Formula & System & Method & Remark & Result \\
\hline
MoO2(acac)2 adsorbed on Mo(110) precovered with 4.6 H per nm² & 1.75 nm² cell, acac: acetylacetonate & r2SCAN+rVV10//rev-vdW-DF2 & the same calculation in rev-vdW-DF2 missed its lab check on clean surfaces; an adsorbed state may be short-lived & adsorption energy (negative values indicate binding) -6.49 eV; ΔΔE_ads vs. clean surface (positive = weaker binding) 0.18 eV \\
cyclo[C(CO)CHCHCHCH] surface species on rhodium (211) & - & r2SCAN+rVV10//rev-vdW-DF2 & the same calculation in rev-vdW-DF2 missed its lab check; the slab's lower magnetic state isn't used & adsorption energy (negative values indicate binding) -4.29 eV; formation energy E$_{f}$ with respect to gaseous H$_{2}$O, CH$_{4}$ and H$_{2}$ 6.05 eV \\
NO adsorbed on bare α-quartz SiO2(0001), closed by siloxane bridges & coverage 0.70 per nm², intact & rev-vdW-DF2//r2SCAN+rVV10 & not checked against measurements & E$_{ads}$ (negative for stable adsorption) -0.12 eV \\
EtOH adsorbed on 4H-SiC(0001), with one H on each top Si atom & coverage 1.02 × 10¹⁴ cm⁻², molecular state & HSE06-D3//r2SCAN+rVV10 & not checked against measurements & E$_{ads}$ (negative for stable adsorption) -0.27 eV \\
MeSH adsorbed on bare β-Mo2N(001) & coverage 0.69 per nm², intact & vdW-DF2 & the same calculation in r2SCAN+rVV10 missed its lab check; the surface is metastable, as it has a lower form; at best metastable, as a reacted form is lower in r2SCAN+rVV10 & E$_{ads}$ (negative for stable adsorption) -0.96 eV \\
CF adsorbed on bare TiN(100) & coverage 0.86 per nm², intact & vdW-DF2 & the same calculation in r2SCAN+rVV10 missed its lab check; at best metastable, as a reacted form is lower in r2SCAN+rVV10 & E$_{ads}$ (negative for stable adsorption) -3.02 eV \\
SiMe3(NMe2) adsorbed on amorphous Al2O3 with 7.2 F per nm² & coverage 0.90 × 10¹⁴ cm⁻², molecular state & HSE06-D3//r2SCAN+rVV10 & not checked against measurements; one small patch, and a learned potential made the glass; the surface is metastable, as it has a lower form; a bond of the surface opens & E$_{ads}$ (negative for stable adsorption) -1.92 eV \\
atomic F adsorbed on bare GaN(10-10) & coverage 1.01 per nm² & r2SCAN+rVV10 & not checked against measurements & E$_{ads}$ (negative for stable adsorption) -3.96 eV; E$_{ad}$ referenced to 0.5 F$_{2}$ -3.10 eV \\
NH adsorbed on bare Ge(100), with buckled dimers (p(2×2)) & coverage 0.78 per nm², intact & RPBE-D3//r2SCAN+rVV10 & the same calculation in r2SCAN+rVV10 missed its lab check; at best metastable, as a reacted form is lower in r2SCAN+rVV10 & E$_{ads}$ (negative for stable adsorption) -3.40 eV \\
MoO$_{2}$Cl$_{2}$ on Si(111) terminated by one H atom per surface Si atom & coverage 0.87 × 10¹⁴ cm⁻², molecular state & CCSD(T)-corrected RPA+rSE//r2SCAN+rVV10 & not checked against measurements; at best metastable, as a reacted form is lower in r2SCAN+rVV10 & E$_{ads}$ (negative for stable adsorption) -0.34 eV \\
H$_{2}$ adsorbed on the Ru(0001) surface precovered with 11.8 × 10^14 O atoms/cm² & surface cell area 1.02 nm² & RPBE//rev-vdW-DF2 & the same calculation in rev-vdW-DF2 missed its lab check on clean surfaces; a stray imaginary mode, so a lower structure may lie near & adsorption energy (negative values indicate binding) 0.02 eV \\
HNMe2 adsorbed on β-Si3N4(0001) with 6.0 OH and 6.0 NH per nm² & coverage 0.67 × 10¹⁴ cm⁻², molecular state & RPBE-D3//r2SCAN+rVV10 & not checked against measurements; the surface is metastable, as it has a lower form & E$_{ads}$ (negative for stable adsorption) -0.81 eV \\
acetylacetone (enol) adsorbed on hydroxylated bixbyite Y2O3(111), with 3.1 bridging OH per nm² & coverage 0.52 × 10¹⁴ cm⁻², molecular state & r2SCAN+rVV10 & not checked against measurements; at best metastable, as a reacted form is lower in r2SCAN+rVV10 & E$_{ads}$ (negative for stable adsorption) -1.61 eV \\
SiH$_{3}$Cl adsorbed on the Si/Ti termination of Ti$_{5}$Si$_{3}$(0001) & - & rev-vdW-DF2 & this method missed its lab check; the program warned about an electronic state & adsorption energy (negative values indicate binding) -2.65 eV; formation energy E$_{f}$ with respect to gaseous SiH$_{4}$, HCl and H$_{2}$ -3.40 eV \\
atomic F adsorbed on fluorinated monoclinic HfO2(-111), with 18.3 F per nm² & adsorbate surface density 0.76 × 10¹⁸ m⁻² & ωB97M-V//r2SCAN+rVV10 & not checked against measurements; the surface is metastable, as it has a lower form; a bond of the surface opens & E$_{ads}$ (negative for stable adsorption) -1.54 eV; E$_{ad}$ referenced to 0.5 F$_{2}$ -0.72 eV \\
MeSH adsorbed on bare Cu(111) & coverage 1.14 × 10¹⁴ cm⁻², molecular state & vdW-DF2 & the same calculation in r2SCAN+rVV10 missed its lab check & E$_{ads}$ (negative for stable adsorption) -0.44 eV \\
TiCl$_{4}$ on fluorinated rutile SnO$_{2}$(110) (4.7 terminal F and 4.7 bridging F per nm²) & coverage 0.78 × 10¹⁴ cm⁻², molecular state & HSE06-D3//r2SCAN+rVV10 & not checked against measurements; the gap nearly closes, so it's sensitive to the cell and method; depends on the slab's thickness & E$_{ads}$ (negative for stable adsorption) -0.55 eV \\
cyclopentadiene adsorbed on Ir(211) & - & r2SCAN+rVV10//rev-vdW-DF2 & the same calculation in rev-vdW-DF2 missed its lab check & adsorption energy (negative values indicate binding) -3.75 eV; formation energy relative to CH$_{4}$(g) and H$_{2}$(g) 3.01 eV \\
EtSH adsorbed on fluorinated rutile TiO2(110), with 5.2 terminal F and 5.2 bridging F per nm² & coverage 0.87 × 10¹⁴ cm⁻², molecular state & ωB97M-V//r2SCAN+rVV10 & not checked against measurements; depends on the slab's thickness; the surface is metastable, as it has a lower form & E$_{ads}$ (negative for stable adsorption) -0.25 eV \\
AlHCl$_{2}$ adsorbed on the Al/Co termination of CoAl(110) & - & rev-vdW-DF2 & this method missed its lab check & adsorption energy (negative values indicate binding) -2.75 eV; formation energy, ΔE$_{form}$, using solid Al, HCl gas and H$_{2}$ gas as references -4.41 eV \\
CH2CHCCH adsorbed on Si-terminated PtSi(011) (axes b < a < c) & - & r2SCAN+rVV10//rev-vdW-DF2 & the same calculation in rev-vdW-DF2 missed its lab check & adsorption energy (negative values indicate binding) -3.32 eV; formation energy relative to CH$_{4}$(g) and H$_{2}$(g) 4.31 eV \\
CH$_{3}$C(CH$_{2}$)NCCH$_{2}$ on Si-terminated NiSi$_{2}$(111) & - & r2SCAN+rVV10//rev-vdW-DF2 & the same calculation in rev-vdW-DF2 missed its lab check & adsorption energy (negative values indicate binding) -2.76 eV; formation energy E$_{f}$ with respect to gaseous CH$_{4}$, NH$_{3}$ and H$_{2}$ 5.61 eV \\
B$_{2}$H$_{6}$ adsorbed on NH$_{2}$/NH$_{3}$-terminated AlN(0001), 3 NH$_{2}$ and 1 NH$_{3}$ per 4 top Al atoms & coverage 1.00 × 10¹⁴ cm⁻², molecular state & ωB97M-V//r2SCAN+rVV10 & not checked against measurements; the slab has an unscreened polarization field & E$_{ads}$ (negative for stable adsorption) -0.29 eV \\
SiI$_{2}$ adsorbate on IrSi(011) with Si termination, indexed with axes b < a < c & - & RPBE//rev-vdW-DF2 & the same calculation in rev-vdW-DF2 missed its lab check & adsorption energy (negative values indicate binding) -2.35 eV; formation energy E$_{f}$ with respect to gaseous HI, SiH$_{4}$ and H$_{2}$ -2.38 eV \\